SCAN+rVV10 run on tetragonal Mg2PtCu in I4/mmm, No. 139, fixed Mg2PtPd cell finished: calculated bandgap = 0.00 eV
LDA+SOC run on tetragonal CoRuPd4Al6 in I4/mmm, No. 139 finished: N(E) within ~0.4 eV of E_F = 0.336 states/eV per atom
r2SCAN run on orthorhombic Na3AlAs2 in Ibam, No. 72 finished: orientationally averaged electronic relative permittivity ε_r,∞ = 6.419, isotropically averaged refractive index n(λ → ∞) = 2.534
PBEsol+SOC run on tetragonal ordered Rb0.5Na0.5LiSe in P4mm, No. 99 finished: m_e* = 0.26 mₑ
LDA run on tetragonal lithium aluminum selenide (LiAlSe2) in I-42d, No. 122 finished: ΔH_f = -1.08 eV/atom
r²SCAN-L run on MgHf2In in Fm-3m finished: N(E) within ~0.2 eV of E_F = 0.767 states/eV per atom, mean magnitude of the group velocity on the Fermi surface = 3.520 10⁵ m/s
r2SCAN run on Li4Cl3Br in Pm-3m finished: lowest zone-centre optic mode frequency (negative when imaginary) = 100.1 cm-1
PBEsol run on orthorhombic AgGa2Ge5 in Fmmm, No. 69 finished: average volume per atom = 18.1 Å3/atom